First-principles data

Compound  Symmetry  Method  Remark  Enthalpy of formation [eV per atom]
Ge6As4SbP  Cm  r2SCAN+D3(BJ)  -  0.0
Cs2CaCl2IBr  Cmcm  PET-OMAD-S (machine-learned potential)  -  -2.1
Ag2Mn2TiSe6  P-31m  MACE-MPA-0 (machine-learned potential)  -  -0.5
Sn14SiC  I-42m  r2SCAN meta-GGA  -  0.2
AuAg4In  C2/m  r2SCAN+SOC  doubtful: it includes the strain energy of another functional's geometry  -0.1
Ti10B3C3Si4  P2/m  r2SCAN+D3(BJ)-ATM  doubtful: it includes the strain energy of another functional's geometry  -0.7
BaYAgSe3  Cmcm  HSE06 hybrid DFT  -  -1.8
Cs2KNaAu2As2  Pm  r2SCAN meta-GGA  -  -0.6
AgAuCu2In8  I4/mmm  mBEEF  -  -0.2
PtGaGe  F-43m  r2SCAN+SOC  -  -0.5
YAl  Pm-3m  MACE-MPA-0 (machine-learned potential)  -  -0.4
Sr2Pd2Zn3  C2/m  r2SCAN+D3(BJ)-ATM  -  -0.5
SrMg2Sb2O8  P-3  r2SCAN meta-GGA  -  -2.2
KNaGdTaO5  P4/nmm  HSE06 hybrid DFT  doubtful: it includes the strain energy of another functional's geometry  -2.8
Cs5CuBi2  R-3m  BEEF-vdW  -  -0.3
TiHg  P4/mmm  DFT (PBEsol)  -  -0.1
CaZnP  C2/m  HSE06 hybrid DFT  -  -0.8
VCr2Co3Rh2  C2/m  DFT (PBEsol)  -  0.0
InGaAlTe4  I-4  r2SCAN meta-GGA  doubtful: it relaxed to a cell whose proportions differ from the given one's by over 8%  -0.4
Ag2HgSnS2Se2  P1  r2SCAN meta-GGA  -  -0.3
Au2GeO3  Cc  DFT (PBEsol)  doubtful: two programs disagree under PBEsol  -0.6
LaCoC2  Cc  AM05  doubtful: it includes the strain energy of another functional's geometry  -0.3
RbZn2BO3Cl2  R32  HSE06 hybrid DFT  -  -2.0
ScAl5As5Se  P1  MACE-MPA-0 (machine-learned potential)  -  -0.4
VIn3O6  R3  r2SCAN meta-GGA  -  -2.0
ScHfZr2  Pnma  r2SCAN meta-GGA  -  0.0
LaIr4B4  P42/n  MACE-MPA-0 (machine-learned potential)  -  -0.6
Zr8NO2  P-3m1  DFT (PBEsol)  -  -1.3
Ir2PdSn4  R-3m  r2SCAN meta-GGA  -  -0.3
LaScPd10Ge4  C2/m  r2SCAN+rVV10  doubtful: it includes the strain energy of another functional's geometry  -0.6
Ti4SbN2S  P-6m2  HSE06 hybrid DFT  doubtful: it includes the strain energy of another functional's geometry  -1.4
La2Cu2Al5Ga  Amm2  MACE-MPA-0 (machine-learned potential)  -  -0.5